amorphous silicon aluminum yttrium tantalum oxide (Al/(Si+Al+Y+Ta) = 0.28, Y/(Si+Al+Y+Ta) = 0.26, Ta/(Si+Al+Y+Ta) = 0.16) was studied in a learned potential, where its mass density (ρ) equals 4.264 g/cc, its number density of atoms equals 74.376 atoms/nm³ and its mean cationic coordination number equals 5.046.
Within r2SCAN, amorphous W72Mo17B11 (remark: a learned potential made the glass) is found to have a mass density (ρ) of 16.325 g/cc, a mean coordination number ⟨r⟩ of 12.534, a mean bond length ⟨d⟩ of 2.814 Å and an energy of formation from the elements of 0.289 eV atom⁻¹.
amorphous lead germanium bismuth niobium oxide (Ge/(Pb+Ge+Bi+Nb) = 0.25, Bi/(Pb+Ge+Bi+Nb) = 0.21, Nb/(Pb+Ge+Bi+Nb) = 0.12) was studied in r2SCAN+rVV10 (remark: a learned potential made the glass), where its mass density (ρ) equals 7.08 g/cc.
Within r2SCAN+rVV10, amorphous Al66Hf24Y10 oxide (remark: a learned potential made the glass) is found to have a mass density (ρ) of 5.17 g/cc.
amorphous Al36La24Si23Hf17 oxide was studied in r2SCAN+rVV10 (remark: a learned potential made the glass), where its mass density (ρ) equals 5.009 g/cc, its modulus of elasticity in tension equals 104.231 GPa, its mean cationic coordination number ⟨CN⟩ equals 5.277, its mean bond length ⟨d⟩ equals 2.058 Å and its energy of formation from the elements equals -3.401 eV atom⁻¹.
Within r2SCAN+rVV10, a-Al-Y-O (cation ratio Al:Y = 63:37) (remark: a learned potential made the glass) is found to have a mass density (ρ) of 4.012 g/cc, a modulus of elasticity in tension of 129.119 GPa, a mean cationic coordination number ⟨CN⟩ of 5.133, a mean bond length ⟨d⟩ of 2.020 Å and an energy of formation from the elements of -3.475 eV atom⁻¹.
Within r2SCAN+rVV10, amorphous hafnium lanthanum aluminum yttrium oxide (La/(Hf+La+Al+Y) = 0.29, Al/(Hf+La+Al+Y) = 0.27, Y/(Hf+La+Al+Y) = 0.13) (remark: a learned potential made the glass) is found to have a mass density (ρ) of 6.345 g/cc, a modulus of elasticity in tension of 102.338 GPa, a mean cationic coordination number ⟨CN⟩ of 5.938, a mean bond length ⟨d⟩ of 2.202 Å and an energy of formation from the elements of -3.622 eV atom⁻¹.
amorphous Si71Y29 oxynitride with 39% N was studied in r2SCAN+rVV10 (remark: a learned potential made the glass), where its mass density (ρ) equals 3.552 g/cc, its modulus of elasticity in tension equals 123.879 GPa, its mean cationic coordination number ⟨CN⟩ equals 4.689, its mean bond length ⟨d⟩ equals 1.948 Å and its energy of formation from the elements equals -2.439 eV atom⁻¹.
amorphous Ti54Si46 oxide was studied in r2SCAN+rVV10 (remark: a learned potential made the glass), where its mass density (ρ) equals 2.946 g/cc, its modulus of elasticity in tension equals 72.918 GPa, its mean cationic coordination number ⟨CN⟩ equals 4.630, its mean bond length ⟨d⟩ equals 1.779 Å and its energy of formation from the elements equals -3.106 eV atom⁻¹.
amorphous aluminum zirconium strontium oxide (Zr/(Al+Zr+Sr) = 0.28, Sr/(Al+Zr+Sr) = 0.21) was studied in r2SCAN+rVV10 (remark: a learned potential made the glass), where its mass density (ρ) equals 4.077 g/cc, its modulus of elasticity in tension equals 106.787 GPa, its mean cationic coordination number ⟨CN⟩ equals 5.379, its mean bond length ⟨d⟩ equals 2.106 Å and its energy of formation from the elements equals -3.370 eV atom⁻¹.
Within r2SCAN+rVV10, a-SiZrON (32.3 at.% Si, 7.6 at.% Zr, 21.1 at.% O and 39.1 at.% N) (remark: a learned potential made the glass) is found to have a mass density (ρ) of 3.37 g/cc.
Within r2SCAN, Mo-Si-Au metallic glass (20 at.% Si and 16 at.% Au, balance Mo) (remark: a learned potential made the glass) is found to have a mass density (ρ) of 10.375 g/cc, a mean coordination number ⟨r⟩ of 12.2, a mean bond length ⟨d⟩ of 2.813 Å and an energy of formation from the elements of 0.089 eV atom⁻¹.
Within r2SCAN, amorphous Fe70B18Mo12 (remark: a learned potential made the glass) is found to have a mass density (ρ) of 7.796 g/cc, a mean coordination number ⟨r⟩ of 12.355, a mean bond length ⟨d⟩ of 2.521 Å and an energy of formation from the elements of 0.090 eV atom⁻¹.
Within r2SCAN+rVV10, amorphous zirconium tantalum oxide (Zr0.93Ta0.07O2.035) (remark: a learned potential made the glass) is found to have a mass density (ρ) of 5.775 g/cc, a modulus of elasticity in tension of 129.469 GPa, a mean cationic coordination number ⟨CN⟩ of 6.604, a mean bond length ⟨d⟩ of 2.130 Å and an energy of formation from the elements of -3.605 eV atom⁻¹.
Within r2SCAN+rVV10, amorphous Zn60In30W10 oxide (remark: a learned potential made the glass) is found to have a mass density (ρ) of 6.35 g/cc.
amorphous zinc silicon tin oxide (Si/(Zn+Si+Sn) = 0.26, Sn/(Zn+Si+Sn) = 0.19) was studied in r2SCAN+rVV10 (remark: a learned potential made the glass), where its mass density (ρ) equals 4.858 g/cc, its modulus of elasticity in tension equals 87.705 GPa, its mean cationic coordination number ⟨CN⟩ equals 4.530, its mean bond length ⟨d⟩ equals 1.929 Å and its energy of formation from the elements equals -2.049 eV atom⁻¹.